Simulation summary

We ran MACE-MPA-0 (machine-learned potential) on Gd2Zn2In in P4/mbm and found that its lowest optical phonon at the zone centre (negative if imaginary) is 54.15 cm⁻¹. We ran HSE06 on Ruddlesden–Popper Sr3Ru2O7 in I4/mmm and found that its density of states within about 0.4 eV of the Fermi level is 0.170 states/eV per atom, its spin polarisation near the Fermi level is -96.64 % and its largest spin moment on one atom is 1.255 μB. We ran PET-OMat-S (machine-learned potential) on AgNi3Cu2 in P-3m1 and found that its lowest optical phonon at the zone centre (negative if imaginary) is 86.77 cm⁻¹. We ran GGA-PBEsol on CrRh5 in Cmmm and found that its net magnetic moment is 0.12 μB/atom. We ran r2SCANh on Zn6SSe2Te3 in Pmm2 and found that its theoretical band gap is 2.07 eV. We ran SevenNet-0 (machine-learned potential) on MgTlO6I in P312 and found that its shear modulus (Hill average) is 41.95 GPa, its Young's modulus (Hill average) is 110.0 GPa, its elastic constant C11 is 179.9 GPa, its elastic constant C12 is 85.19 GPa, its elastic constant C13 is 59.97 GPa and its elastic constant C33 is 124.7 GPa. We ran LDA on α-HgS (biaxial ε_∥ = -0.75%, (11-20) plane) and found that its theoretical smallest direct gap is 1.518 eV. In the lab, unstrained HgS (P3121) shows a band gap of 2.0 eV (red form). When Mo2WTe6 in C2/m is calculated with rev-vdW-DF2, the mean distance from the W site to its 6 nearest neighbours is 2.731 Å. When NiTa2Se6 in C2/m (1.5 GPa) is calculated with r2SCAN+rVV10, the longest distance from Ni to its first shell of neighbours is 2.323 Å and the change in volume is -3.781 %. When Sb4Te3 in R-3m is calculated with r2SCAN+rVV10, the formation energy is -0.09 eV/atom. We ran AM05 on TlLiHgTe2 in I-4m2 and found that its theoretical band gap is 0.74 eV. When C6H18B3Cl6N3Si3 in R3c is calculated with SevenNet-0+D3(BJ) (machine-learned potential), the shear modulus (Hill average) is 6.42 GPa, the Young's modulus (Hill average) is 16.32 GPa, the elastic constant C11 is 25.01 GPa, the elastic constant C12 is 11.34 GPa, the elastic constant C13 is 5.81 GPa and the elastic constant C33 is 16.00 GPa. We ran r²SCAN on LiYbCd in P-6m2 and found that its density is 6.466 g/cm³, its mean distance to the nearest neighbour is 3.006 Å, its lattice constant a is 4.922 Å, its lattice constant c is 10.74 Å and its mean distance from the Cd site to its 3 nearest neighbours is 2.843 Å. When Cs2RbFeF6 in I4/m (moments aligned ferromagnetically) is calculated with GGA-PBEsol, the lattice constant a is 6.472 Å, the lattice constant c is 9.225 Å, the density is 4.479 g/cm³ and the mean distance to the nearest neighbour is 2.247 Å. We ran GGA-PBEsol on Hf3NiO in Cmcm and found that its density of states within about 0.2 eV of the Fermi level is 0.651 states/eV per atom, its shear modulus (Hill average) is 86.68 GPa, its Young's modulus (Hill average) is 224.1 GPa, its Poisson's ratio (Hill average) is 0.293, its longitudinal speed of sound in a polycrystal is 4.699 km/s and its transverse speed of sound in a polycrystal is 2.543 km/s. We ran r²SCAN on PbSnO3 in Pm-3m (at the lattice parameters of PbTiO3) and found that its mean distance to the nearest neighbour is 2.133 Å and its mean distance from the Sn site to its 6 nearest neighbours is 1.970 Å.